scattering in proportion to the density of states in r2SCAN with spin-orbit coupling gives Cl2 Pd1 (C2/c, #15) (temperature: 600, doping: 21) a Seebeck coefficient at 600 K and an electron concentration of 10²¹ cm⁻³ with a scattering rate proportional to the density of states of -62 μV K⁻¹ and a Seebeck coefficient at 600 K and a hole concentration of 10²¹ cm⁻³ with a scattering rate proportional to the density of states of 118 μV K⁻¹.